DFT results

Formula  Case  Theory  Remark  log10 of the rate constant from the adsorbed state in s⁻¹ at 250 °C
a-HfO2 (6.7 OH/nm²)  reaction O-H* + Hf(NMe2)4 → O-Hf(NMe2)3* + HNMe2 (Hf(NMe2)4 = tetrakis(dimethylamido)hafnium) at a full inhibitor layer of isopropanol (bound by iPrOH + OH* → C3H7O* + H2O; 5.0 per nm²), 1.19 nm² slab cell, gas phase at 10 Pa  transition-state theory on ωB97M-V//r²SCAN+rVV10  not checked against measurements; from a constrained structure, not a true saddle; one patch of a glass that a learned potential made; with estimated vibrations  -33.0
bare W(110)  reaction SiH3(NiPr2) → SiH2(NiPr2)* + H* (SiH3(NiPr2) = (diisopropylamino)silane) at a full inhibitor layer of aniline (bound by aniline → C6H6N* + ½ H2; 2.7 per nm²), less one molecule per cell,, 1.48 nm² cell, gas at 10 Pa  transition-state theory on rev-vdW-DF2//r²SCAN+rVV10  not checked against measurements; with estimated vibrations  11.5